DFT results

HSE06, with a core hole and no reference predicts that sodium cerate (space group C2/c) has a mean EB(O 1s) from core-hole HSE06 of 525.77 eV.